ordered Hf0.5Zr0.5O2 [Pc, monoclinic], nitrogen–lanthanum defect pair (N_O–La_Zr), polar orthorhombic phase, Hf and Zr in alternate (001) planes, charge 0, on the O site with 2 Zr at 2.04 to 2.16 Å and 1 Hf at 2.13 Å by r2SCAN (remark: such values missed their lab check) -> initial-state O 1s binding-energy shift from the perfect crystal (mean over 2 atoms 3.1 Å from the defect's centre) -0.18 eV, initial-state O 1s binding-energy shift from the perfect crystal (one atom 3.4 Å from the defect's centre, the lower in value of 2 sorts there) -0.37 eV, initial-state O 1s binding-energy shift from the perfect crystal (one atom 3.4 Å from the defect's centre, the higher in value of 2 sorts there) -0.23 eV, initial-state O 1s binding-energy shift from the perfect crystal (one atom 3.7 Å from the defect's centre) -0.19 eV, initial-state O 1s binding-energy shift from the perfect crystal (one atom 4.5 Å from the defect's centre) 0.28 eV
beryllium selenide [F-43m, cubic], in tension along [100], other stresses relaxed by r2SCAN -> true tensile stress (at 1% tensile strain) 1.06 GPa, true tensile stress (at 2.5% tensile strain) 2.68 GPa, true tensile stress (at 5% tensile strain) 5.46 GPa, true tensile stress (at 7.5% tensile strain) 8.30 GPa, true tensile stress (at 10% tensile strain) 11.1 GPa, true tensile stress (at 12.5% tensile strain) 13.9 GPa
amorphous oxide of In and Zn in the atomic ratio 5:1, O atom (bonded to 3 In at 2.04 to 2.12 Å), defect-free, quenched sample 5 by LAK on r²SCAN geometries (remark: such values missed their lab check; a learned potential made the glass; the sign means little, as η is near 1) -> quadrupole coupling C_Q of ¹⁷O -4.36 MHz
clean Si(001)-(2×1) surface, band of the Si-H stretch of SiH2 bonded to Ge and Si (one mode per cell) at the reacting site after the step Si2H6(g) → Si2H5* + H* (at the two atoms of one dimer (bare Si and bare Ge)), 2.4 nm² cell by r²SCAN+rVV10 (remark: not checked against measurements; the product may have lower forms) -> infrared intensity (per cell, field normal to the surface) 6.4 km/mol
amorphous 3:2:1 indium-gallium-zinc oxide, O atom (bonded to 3 In and 1 Zn; 3.20 Å from the defect) at an O vacancy holding one H (charge +1; as H on metal; the missing O was bonded to 1 In, 1 Ga and 2 Zn; nearest metals In at 2.0 Å, Zn at 2.1 Å, Zn at 2.3 Å, Ga at 2.5 Å and In at 3.6 Å) by LAK on r²SCAN geometries (remark: such values missed their lab check; a learned potential made the glass; includes a lasting rearrangement of the glass; the sign means little, as η is near 1) -> quadrupole coupling C_Q of ¹⁷O -2.25 MHz
OH/WC(0001) (W-terminated, clean), coverage 1.14 per nm², intact by rev-vdW-DF2 (remark: the same calculation in r2SCAN+rVV10 missed its lab check; at best metastable, as a reacted form is lower in r2SCAN+rVV10) -> adsorption energy (negative if bound) -4.82 eV
initially bare Mo(100), then modified (added F: 1.3 per nm²), recoil ejection of MoF from the surface, kick along the outward normal to the group MoF as a whole with ligands that it shared with its neighbours, which has 9 Mo-Mo and 1 F-Mo bonds to the surface and whose Mo lies 1.69 Å below the highest atom, 0.79 nm² cell at 0 K, one trajectory after a recoil of 7.926 eV by r²SCAN molecular dynamics -> largest displacement in the slab (as the MoF comes clear) 0.29 Å
amorphous oxide of In and Zn in the atomic ratio 2:1, In atom (bonded to 6 O; 3.08 Å from the defect) at an O vacancy holding one H (charge -1; as H on metal; the missing O was bonded to 3 In; nearest metals In at 1.9 Å, In at 2.0 Å, In at 2.7 Å, Zn at 3.0 Å and Zn at 3.1 Å) by r2SCAN (remark: not checked against measurements; a learned potential made the glass; it may ionize in a larger cell; metals trap two of the electrons, and in HSE06 such forms are almost never as stable as charge +1; without the cell's charged background, about 0.2 eV higher per unit of positive charge; with the core hole its sign may differ) -> initial-state In 1s binding-energy shift (relative to its element's mean in the defect-free film) 0.26 eV, initial-state In 1s binding-energy shift (relative to the same atom without the defect) -0.18 eV